DFT results

| crystal | space group | case | method | remark | electron affinity [eV] |
|---|---|---|---|---|---|
| triclinic RbSbF3Br | No. 2 | (010) surface, 13.6 Å thin film | DFT (PBEsol) | - | 2.18 |
| monoclinic Ti2TeSe6 | No. 12 | 2D sheet, 1L | HSE12 | - | 4.80 |
| monoclinic Pb4SnS5 | No. 12 | (110) surface, 7.8 Å thin film | hybrid DFT (HSE06) | - | 3.36 |
| trigonal ordered Sr0.5Ca0.5ZnSi | No. 164 | (11-20) surface, 10.5 Å thin film | hybrid DFT (HSE06) | - | 3.37 |
| tetragonal Cs2ZnSnTe4 | No. 121 | (100) surface, 13.5 Å thin film | DFT (PBEsol) | - | 4.00 |
| triclinic Mo2RuTe4 | No. 2 | (100) surface, 13.8 Å thin film | hybrid DFT (HSE06) | - | 4.23 |
| AuHS | Aem2 | sheet, 3 layers | DFT-LDA | - | 3.09 |
| PtTeSe4 | P-1 | sheet, 1 layer | rVV10 | - | 4.70 |
| rhombohedral GeBi2Se4 | No. 166 | 2D sheet, 2-layer-thick film | HSE12 | - | 4.79 |
| SrV2O6 | C2/m | (110) surface, 13.4 Å film | SCAN+rVV10 | doubtful: the cells may differ in a second way, such as a distortion that only some of them made, so their differences needn't come from the stated change | 4.22 |
| monoclinic ferric arsenate | - | (010) surface, 12.2 Å thin film | hybrid DFT (HSE06) | not the ground state | 4.93 |
| rhombohedral AlP3 | No. 166 | (11-20) surface, 10.6 Å thin film | r2SCAN+rVV10 | - | 4.97 |